{"formula": "tetragonal Pt3Cu2Al10", "sg": "I4/mmm, tetragonal", "case": "Zn_Cu, sublattice concentration 1/4", "xc": "r2SCAN+rVV10", "substitutional energy [eV]": 0.48}
{"formula": "trigonal Pt2SSeTe2", "sg": "P-3m1, trigonal", "case": "As_S, sublattice concentration 1/6", "xc": "MS1", "remark": "doubtful: it includes the strain energy of another functional's geometry", "substitutional energy [eV]": -0.81}
{"formula": "RhSn2", "sg": "I4/mcm", "case": "In substituting for Sn, 1 in 16", "xc": "PBEsol", "substitutional energy [eV]": 0.12}
{"formula": "trirutile MgBi2O6", "case": "Co_Bi, sublattice concentration 1/8", "xc": "PBEsol", "substitutional energy [eV]": 1.99}
{"formula": "chalcopyrite copper gallium sulfide", "sg": "I-42d, tetragonal", "case": "I_S, sublattice concentration 1/16", "xc": "HSE06", "remark": "doubtful: it includes the strain energy of another functional's geometry", "substitutional energy [eV]": 2.88}
{"formula": "fluorite-type platinum dialuminide", "case": "Pd_Al, sublattice concentration 1/16", "xc": "PBEsol", "remark": "doubtful", "substitutional energy [eV]": 1.05}
{"formula": "Ba2LaNbO6", "sg": "C2/m", "case": "Pb substituting for Nb, 1 in 4", "xc": "HSE06", "remark": "doubtful: it includes the strain energy of another functional's geometry", "substitutional energy [eV]": 9.69}
{"formula": "tetragonal ScCu5Sn2", "sg": "P4/mmm, tetragonal", "case": "Y_Sc, sublattice concentration 1/4", "xc": "PBEsol", "substitutional energy [eV]": 0.17}
{"formula": "trigonal W3VS4Te4", "sg": "P3m1, trigonal", "case": "As_Te (site 2 of 4), sublattice concentration 1/16", "xc": "HSE06+D3(BJ)", "remark": "doubtful: it includes the strain energy of another functional's geometry", "substitutional energy [eV]": 0.33}
{"formula": "Ba2MgGa4Al3", "sg": "C222", "case": "Pb substituting for Ga (site 3 of 3), 1 in 12", "xc": "r2SCAN+rVV10+SOC", "remark": "doubtful: it includes the strain energy of another functional's geometry", "substitutional energy [eV]": 0.06}
{"formula": "Mg8YZn4", "sg": "I4/mmm", "case": "Li substituting for Mg (14-fold site), 1 in 32", "xc": "r2SCAN", "remark": "doubtful", "substitutional energy [eV]": -0.05}
{"formula": "wolframite-type scandium niobate", "case": "As_Sc, sublattice concentration 1/4", "xc": "PBEsol", "substitutional energy [eV]": 7.02}